beta-silicon nitride [P6_3/m], substitutional Cd on the Si site (Cd_{Si}), net spin 1 μB at charge +1 and 2 μB at charge 0 by DD-r2SCAN (remark: the spin is unsure; a lower electronic state was found; one vibration describes it poorly; from an extrapolated curve; such values missed their lab check) -> S (q = +1, from the q = 0 geometry) 17
baddeleyite-type hafnium oxide, substitutional C on the O site next to the H interstitial (C_{O}–H_{i}), on the O site with 3 Hf neighbours at a mean 2.08 Å, net spin 0 μB at charge +1 and 1 μB at charge 0 by HISS (remark: it has rearranged away from the named sites; a lower electronic state was found; one charge is never the lowest (negative U); one vibration describes it poorly; from an extrapolated curve; such values missed their lab check) -> S (q = 0, from the q = +1 geometry) 72
monoclinic ZrO2 [P21/c], vacancy of Zr, net spin 0 μB at charge -2 and 1 μB at charge -3, in a metastable form at charge -2 by DD-r2SCAN (remark: one charge is never the lowest (negative U); a lower electronic state was found; one vibration describes it poorly; such values missed their lab check) -> S (q = -2, from the q = -3 geometry) 48, effective mode energy in charge state -2, one-dimensional -2/-3 configuration coordinate 50 meV, S (q = -3, from the q = -2 geometry) 130, effective mode energy in charge state -3, one-dimensional -2/-3 configuration coordinate 31 meV
InGaZnO4 [P2/m], P on O's site, with its cations ordered, on the O site with 3 In + 1 Zn neighbours at a mean 2.12 Å, net spin 0 μB at charge +7 and 1 μB at charge +6, in a metastable form at charge +7 by DFT (r2SCAN) (remark: it has rearranged away from the named sites; one charge is never the lowest (negative U); an unsure charge correction; one vibration describes it poorly; one charge would lose its carrier to a band; from an extrapolated curve; such values missed their lab check) -> S (q = +6, from the q = +7 geometry) 89